Simulation summary

1. half-Heusler VFeSb, (001) in-plane biaxial strain of -2.4%: DFT (PBEsol) lowest optical-branch frequency at the BZ center (negative for an imaginary mode) 203.3 cm^-1
2. InGaScP$_{3}$ (P6$_{3}$mc): PET-MAD-S 1.6 (machine-learned potential) lowest optical-branch frequency at the BZ center (negative for an imaginary mode) 15.90 cm^-1
3. AcScTeO$_{6}$ (P312), +1% uniaxial deformation along [0001]: DFT (PBEsol) lowest optical-branch frequency at the BZ center (negative for an imaginary mode) 93.75 cm^-1
4. SrCu$_{4}$P$_{2}$ (R$\bar{3}$m), keeping the BaCu$_{4}$P$_{2}$ lattice: MACE-MPA-0 (machine-learned potential) lowest optical-branch frequency at the BZ center (negative for an imaginary mode) 66.53 cm^-1
5. ordered ZnIn$_{1.5}$Al$_{0.5}$O$_{4}$ (R$\bar{3}$m): PET-OMAD-S (machine-learned potential) lowest optical-branch frequency at the BZ center (negative for an imaginary mode) 77.53 cm^-1, κ$_{l}$,avg (300 K) 11.97 W/(m K), κ$_{ph}$(300 K) perpendicular to the c axis 11.23 W/(m K), lattice thermal conductivity in the c direction at 300 K 13.46 W/(m K), mean phonon thermal conductivity κ$_{ph}$ at 300 K, excluding phonon-isotope scattering 12.08 W/(m K)
6. ordered Tl$_{2}$PtSTe$_{0.5}$Se$_{0.5}$ (Cm), keeping the Cs$_{4}$Pt$_{2}$S$_{2}$TeSe lattice: PET-OMAD-S (machine-learned potential) lowest optical-branch frequency at the BZ center (negative for an imaginary mode) 15.49 cm^-1
7. orthorhombic BaSi2 (Pnma), +1.5% uniaxial strain along [001]: DFT (PBEsol) lowest optical-branch frequency at the BZ center (negative for an imaginary mode) 54.29 cm^-1
8. PbO$_{2}$ (Pnma): r2SCAN meta-GGA lowest optical-branch frequency at the BZ center (negative for an imaginary mode) 52.37 cm^-1
9. Mn$_{5}$Fe (P$\bar{6}$2m): r2SCAN meta-GGA lowest optical-branch frequency at the BZ center (negative for an imaginary mode) -127.6 cm^-1
10. ordered In$_{0.75}$Ga$_{0.25}$Te$_{0.25}$S$_{0.75}$ (Pm), (001) in-plane biaxial strain of +1.5%: r2SCAN meta-GGA lowest optical-branch frequency at the BZ center (negative for an imaginary mode) 42.37 cm^-1, average high-frequency dielectric constant 8.899, long-wavelength refractive index n$_{∞}$ averaged over polarisation directions 2.983
11. CuAl4GaO8 (R3m): DFT (PBEsol) lowest optical-branch frequency at the BZ center (negative for an imaginary mode) 119.1 cm^-1
12. CrMo$_{3}$Ru$_{2}$ (R$\bar{3}$m), (11$\bar{2}$0) in-plane biaxial strain of -1.2%: DFT (PBEsol) lowest optical-branch frequency at the BZ center (negative for an imaginary mode) 70.72 cm^-1